Relaxed structures from a DFT study of Ge on C's site next to interstitial C in C (Fd-3m)

They can include metastable forms, forms that only their symmetry keeps from distorting, and reference structures, such as a clean host or a free molecule. Many lattices were held, and may come from another functional. Learned potentials proposed many of the starting structures, and made any amorphous part.

A supercell with the defect (96 C and 1 Ge atoms, charge -2), relaxed in r2SCAN:
97
Lattice="-7.1196 3.5598 3.5598 -7.1196 -5.3397 1.7799 0 1.7799 8.8994" pbc="T T T"
C -4.019 -2.235 1.312
C -2.275 -0.543 1.344
C -4.883 -3.106 2.197
C -3.143 -1.375 2.227
C -4.84 0.488 2.206
C -1.358 0.267 2.25
C -7.656 -4.498 3.015
C -5.655 -2.071 2.974
C -7.538 -0.368 3.131
C -3.969 -0.419 3.109
C -5.748 1.337 3.101
C -2.192 1.341 3.089
Ge -6.877 -3.084 3.806
C -10.171 -3.075 3.96
C -4.863 -1.301 3.986
C -6.656 0.472 4.01
C -3.085 0.457 3.986
C -8.467 2.175 3.992
C -4.856 2.2 4
C -8.514 -1.166 4.106
C -11.108 -2.214 4.889
C -2.213 -0.451 4.873
C -9.381 -0.35 4.95
C -5.782 -0.44 4.893
C -7.56 1.331 4.906
C -3.983 1.316 4.881
C -5.737 3.041 4.89
C -7.704 -2.064 5.031
C -8.485 -3.083 5.817
C -13.761 -1.526 5.752
C -10.249 -1.316 5.802
C -6.698 -1.3 5.823
C -3.124 -1.326 5.775
C -4.895 0.437 5.781
C -1.336 0.42 5.751
C -8.468 0.475 5.825
C -6.665 2.193 5.797
C -3.122 2.2 5.789
C -2.227 1.267 6.622
C -7.564 -3.997 6.669
C -9.374 -2.227 6.704
C -5.798 -2.227 6.682
C -4.02 -0.457 6.666
C -11.133 -0.446 6.689
C -7.569 -0.422 6.715
C -9.349 1.332 6.702
C -5.785 1.315 6.677
C -7.561 3.055 6.707
C -3.133 0.416 7.545
C -6.684 -3.111 7.575
C -11.999 -1.369 7.579
C -8.467 -1.338 7.59
C -4.933 -1.325 7.573
C -10.238 0.432 7.587
C -6.692 0.451 7.586
C -8.451 2.21 7.578
C -4.906 2.207 7.562
C -6.663 3.992 7.573
C -4.051 1.275 8.441
C -7.567 1.359 8.446
C -11.113 -2.255 8.457
C -7.597 -2.237 8.481
C -12.832 -0.52 8.517
C -9.331 -0.455 8.487
C -5.823 -0.451 8.473
C -11.122 1.332 8.453
C -5.779 3.118 8.453
C -8.487 -3.219 9.276
C -4.925 0.434 9.332
C -8.445 0.508 9.327
C -3.175 2.134 9.312
C -6.659 2.248 9.321
C -10.216 -1.378 9.368
C -6.737 -1.326 9.401
C -11.999 0.425 9.36
C -9.417 -2.441 10.151
C -7.507 -0.219 10.225
C -9.351 1.373 10.223
C -5.73 1.426 10.199
C -7.55 3.105 10.202
C -3.954 3.138 10.206
C -5.815 -2.244 10.256
C -11.087 -0.441 10.264
C -8.509 -2.011 11.084
C -11.995 -1.326 11.121
C -10.261 0.523 11.146
C -6.578 0.607 11.066
C -8.451 2.245 11.112
C -6.663 3.964 11.086
C -8.264 -0.73 11.322
C -12.898 -0.447 12.009
C -11.161 1.371 12.013
C -9.353 3.102 11.999
C -7.548 4.791 11.953
C -9.353 -0.201 12.079
C -12.03 0.453 12.907
C -10.263 2.255 12.902

A supercell with the defect (96 C and 1 Ge atoms, charge -2), relaxed in HSE06:
97
Lattice="-7.1196 3.5598 3.5598 -7.1196 -5.3397 1.7799 0 1.7799 8.8994" pbc="T T T"
C -4.02 -2.235 1.312
C -2.275 -0.542 1.343
C -4.882 -3.107 2.196
C -3.144 -1.376 2.227
C -4.84 0.488 2.206
C -1.361 0.267 2.253
C -7.655 -4.5 3.015
C -5.653 -2.07 2.972
C -7.539 -0.37 3.131
C -3.969 -0.419 3.109
C -5.749 1.337 3.101
C -2.191 1.341 3.089
Ge -6.88 -3.083 3.803
C -10.17 -3.074 3.96
C -4.862 -1.3 3.987
C -6.656 0.472 4.01
C -3.085 0.457 3.986
C -8.467 2.177 3.993
C -4.855 2.199 3.999
C -8.513 -1.166 4.106
C -11.108 -2.215 4.889
C -2.213 -0.451 4.874
C -5.782 -0.44 4.893
C -9.382 -0.35 4.95
C -7.56 1.331 4.906
C -3.983 1.316 4.881
C -5.736 3.04 4.89
C -7.705 -2.062 5.032
C -8.486 -3.084 5.817
C -13.758 -1.527 5.75
C -10.248 -1.316 5.802
C -6.696 -1.299 5.823
C -3.124 -1.326 5.775
C -4.894 0.437 5.781
C -1.335 0.42 5.751
C -8.467 0.475 5.825
C -6.664 2.194 5.797
C -3.121 2.2 5.789
C -2.227 1.267 6.622
C -7.564 -3.997 6.669
C -9.374 -2.227 6.704
C -5.797 -2.227 6.682
C -4.02 -0.457 6.667
C -11.133 -0.446 6.689
C -7.569 -0.421 6.714
C -9.35 1.332 6.702
C -5.786 1.316 6.678
C -7.562 3.055 6.708
C -3.133 0.416 7.546
C -6.684 -3.111 7.575
C -11.999 -1.37 7.578
C -8.467 -1.338 7.589
C -4.932 -1.325 7.573
C -10.238 0.432 7.586
C -6.692 0.451 7.586
C -8.452 2.21 7.578
C -4.906 2.207 7.563
C -6.663 3.991 7.574
C -4.052 1.274 8.441
C -7.567 1.359 8.446
C -11.113 -2.255 8.457
C -7.597 -2.237 8.48
C -12.831 -0.521 8.519
C -9.331 -0.455 8.487
C -5.823 -0.452 8.473
C -11.123 1.333 8.453
C -5.779 3.118 8.453
C -8.487 -3.219 9.277
C -4.925 0.434 9.333
C -8.446 0.508 9.326
C -3.175 2.134 9.313
C -6.659 2.247 9.321
C -10.217 -1.378 9.367
C -6.736 -1.325 9.402
C -11.998 0.426 9.361
C -9.419 -2.442 10.149
C -7.505 -0.218 10.223
C -9.351 1.372 10.224
C -5.73 1.426 10.199
C -7.55 3.105 10.202
C -3.954 3.137 10.206
C -5.816 -2.244 10.257
C -11.087 -0.441 10.263
C -8.508 -2.013 11.084
C -11.995 -1.327 11.121
C -10.262 0.523 11.145
C -6.579 0.607 11.067
C -8.451 2.244 11.112
C -6.663 3.963 11.086
C -8.263 -0.729 11.323
C -12.898 -0.447 12.009
C -11.162 1.371 12.014
C -9.353 3.102 11.999
C -7.549 4.792 11.953
C -9.355 -0.2 12.081
C -12.029 0.453 12.907
C -10.262 2.254 12.902

A supercell with the defect (96 C and 1 Ge atoms, charge -2), relaxed in PBEsol:
97
Lattice="-7.1196 3.5598 3.5598 -7.1196 -5.3397 1.7799 0 1.7799 8.8994" pbc="T T T"
C -4.02 -2.235 1.312
C -2.275 -0.542 1.343
C -4.883 -3.108 2.197
C -3.145 -1.376 2.228
C -4.839 0.488 2.206
C -1.362 0.268 2.254
C -7.656 -4.503 3.015
C -5.652 -2.069 2.971
C -7.539 -0.371 3.131
C -3.969 -0.419 3.109
C -5.748 1.337 3.101
C -2.191 1.342 3.089
Ge -6.874 -3.086 3.81
C -10.169 -3.076 3.959
C -4.862 -1.3 3.988
C -6.655 0.472 4.01
C -3.084 0.457 3.986
C -8.467 2.177 3.993
C -4.854 2.2 3.999
C -8.511 -1.166 4.106
C -11.107 -2.213 4.889
C -2.213 -0.451 4.874
C -5.782 -0.44 4.894
C -7.56 1.332 4.906
C -3.983 1.315 4.881
C -5.736 3.041 4.89
C -7.706 -2.061 5.034
C -9.382 -0.349 4.951
C -13.756 -1.526 5.748
C -8.486 -3.085 5.817
C -10.249 -1.316 5.802
C -6.696 -1.299 5.824
C -3.124 -1.326 5.774
C -4.894 0.437 5.781
C -1.335 0.419 5.751
C -8.467 0.476 5.826
C -6.665 2.195 5.797
C -3.122 2.199 5.789
C -2.228 1.265 6.621
C -7.564 -3.998 6.669
C -9.374 -2.227 6.705
C -5.798 -2.227 6.682
C -4.021 -0.457 6.667
C -11.133 -0.446 6.689
C -7.569 -0.421 6.715
C -9.35 1.333 6.702
C -5.785 1.315 6.678
C -7.56 3.056 6.709
C -3.133 0.416 7.546
C -6.685 -3.111 7.575
C -11.999 -1.37 7.577
C -8.467 -1.338 7.589
C -4.933 -1.324 7.573
C -10.238 0.432 7.587
C -6.692 0.451 7.586
C -8.452 2.21 7.579
C -4.906 2.207 7.563
C -6.663 3.992 7.574
C -4.052 1.274 8.44
C -7.566 1.359 8.446
C -11.114 -2.255 8.457
C -7.597 -2.237 8.481
C -12.828 -0.523 8.521
C -9.332 -0.455 8.487
C -5.824 -0.451 8.474
C -11.123 1.333 8.453
C -5.778 3.118 8.454
C -8.486 -3.218 9.275
C -4.926 0.434 9.333
C -8.447 0.508 9.325
C -3.175 2.135 9.314
C -6.659 2.247 9.321
C -10.219 -1.377 9.366
C -6.738 -1.327 9.402
C -11.998 0.426 9.361
C -9.424 -2.441 10.142
C -7.504 -0.221 10.22
C -9.351 1.372 10.223
C -5.728 1.427 10.199
C -7.55 3.104 10.202
C -3.952 3.138 10.206
C -5.815 -2.244 10.256
C -11.086 -0.441 10.263
C -8.514 -2.014 11.084
C -11.994 -1.326 11.121
C -10.263 0.524 11.145
C -6.579 0.607 11.068
C -8.451 2.243 11.112
C -6.662 3.963 11.085
C -8.266 -0.725 11.32
C -12.898 -0.447 12.008
C -11.162 1.371 12.014
C -9.353 3.102 11.999
C -7.549 4.792 11.952
C -9.357 -0.201 12.083
C -12.029 0.453 12.907
C -10.262 2.255 12.901

A supercell with the defect (96 C and 1 Ge atoms, charge -2), relaxed in RPBE:
97
Lattice="-7.1196 3.5598 3.5598 -7.1196 -5.3397 1.7799 0 1.7799 8.8994" pbc="T T T"
C -4.02 -2.235 1.312
C -2.276 -0.542 1.343
C -4.883 -3.108 2.197
C -3.145 -1.376 2.228
C -4.839 0.488 2.206
C -1.362 0.268 2.254
C -7.655 -4.503 3.015
C -5.651 -2.069 2.972
C -7.539 -0.371 3.131
C -3.969 -0.418 3.109
C -5.748 1.337 3.101
C -2.191 1.342 3.089
Ge -6.874 -3.086 3.81
C -10.169 -3.076 3.959
C -4.862 -1.3 3.988
C -6.655 0.472 4.01
C -3.084 0.457 3.986
C -8.467 2.177 3.993
C -4.854 2.2 3.999
C -8.512 -1.166 4.106
C -11.107 -2.214 4.889
C -2.213 -0.451 4.874
C -5.782 -0.44 4.894
C -7.56 1.332 4.906
C -3.983 1.315 4.881
C -5.736 3.041 4.89
C -7.705 -2.061 5.035
C -9.383 -0.349 4.951
C -13.756 -1.526 5.748
C -8.486 -3.085 5.818
C -10.249 -1.316 5.802
C -6.696 -1.299 5.824
C -3.124 -1.326 5.774
C -4.894 0.437 5.781
C -1.335 0.42 5.751
C -8.467 0.476 5.826
C -6.664 2.195 5.797
C -3.122 2.199 5.789
C -2.228 1.266 6.621
C -7.563 -3.998 6.669
C -9.374 -2.227 6.705
C -5.798 -2.227 6.682
C -4.021 -0.457 6.667
C -11.134 -0.446 6.689
C -7.569 -0.421 6.715
C -9.35 1.333 6.702
C -5.785 1.315 6.678
C -7.56 3.055 6.709
C -3.133 0.416 7.546
C -6.684 -3.111 7.575
C -11.999 -1.37 7.578
C -8.467 -1.338 7.589
C -4.933 -1.325 7.573
C -10.239 0.432 7.586
C -6.692 0.451 7.586
C -8.452 2.21 7.579
C -4.906 2.207 7.563
C -6.663 3.992 7.574
C -4.052 1.274 8.44
C -7.566 1.359 8.446
C -11.114 -2.255 8.457
C -7.597 -2.237 8.48
C -12.829 -0.522 8.52
C -9.332 -0.455 8.486
C -5.824 -0.452 8.474
C -11.123 1.333 8.453
C -5.778 3.118 8.454
C -8.486 -3.218 9.275
C -4.925 0.434 9.333
C -8.448 0.507 9.325
C -3.175 2.136 9.314
C -6.659 2.247 9.321
C -10.219 -1.377 9.366
C -6.738 -1.328 9.402
C -11.999 0.426 9.361
C -9.423 -2.44 10.143
C -7.504 -0.221 10.22
C -9.351 1.372 10.223
C -5.728 1.427 10.199
C -7.55 3.104 10.202
C -3.952 3.138 10.206
C -5.815 -2.244 10.256
C -11.087 -0.44 10.263
C -8.515 -2.013 11.086
C -11.995 -1.326 11.12
C -10.263 0.523 11.144
C -6.579 0.606 11.068
C -8.451 2.243 11.112
C -6.662 3.963 11.085
C -8.263 -0.726 11.322
C -12.898 -0.447 12.008
C -11.162 1.371 12.014
C -9.353 3.102 11.999
C -7.549 4.792 11.952
C -9.357 -0.201 12.082
C -12.029 0.453 12.907
C -10.262 2.254 12.901
